[r2SCAN+D4] MgCdZn2 (Cmmm) (remark: doubtful): mean Fermi velocity ⟨v_F⟩ = 11.74 10⁵ m/s
[r2SCAN+SOC] Zr-Au compound Zr₄Au (#139): cell volume per atom = 22 Å3/atom
[r2SCAN] V₂TiSiC₄ (#156), +2.25% strain applied along the [0001] axis: a-axis length = 3.159 angstrom, c = 10.77 angstrom, calculated density = 4.032 g/cm^3, average nearest-neighbor distance ⟨d_NN⟩ = 1.920 angstrom, shortest bond length from V to its first coordination sphere = 1.868 angstrom, first-shell V bond distance (max.) = 2.063 angstrom
[LDA] Ca3Mg (P-6m2) (remark: doubtful): mean Fermi velocity ⟨v_F⟩ = 2.504 10⁵ m/s